palladium bismuth arsenide Pd7BiAs2 (No. 69) by BEEF-vdW -> electronic DOS in a window of about ±0.4 eV centered on the Fermi energy 0.469 states/eV per atom
TiTa3Co8 (P-4m2), Zr substituting for Ta (next to 12 Co and 4 Ta), 1 in 6 by r2SCAN -> electronic DOS in a window of about ±0.4 eV centered on the Fermi energy 1.087 states/eV per atom, spin polarization near EF 0.20 %, net magnetic moment of the simulation cell (spin only) 21.22 μB, maximum local spin moment 1.495 μB
intermetallic WAl12 (No. 204), Be on the Al site, doped with 4.17% beryllium by HSE06 -> electronic DOS in a window of about ±0.4 eV centered on the Fermi energy 0.301 states/eV per atom
intermetallic Zr3Au2In (No. 123) by MS-B86bl -> electronic DOS in a window of about ±0.4 eV centered on the Fermi energy 0.879 states/eV per atom